First-principles data

- K₆MgH₈ (Fm-3m): HSE theoretical band gap 3.4 eV
- B3 argentous fluoride: HSE theoretical least direct gap 1.89 eV [expt.: AgF (Fm-3m): smallest direct gap 4.63 eV (single crystal, direct transition at zone centre)]